First-principles data

Formula	Symmetry	Method	Magnetization M [μ_B/atom]
ZnMnCl4	Cmcm	r2SCAN+U+rVV10	0.0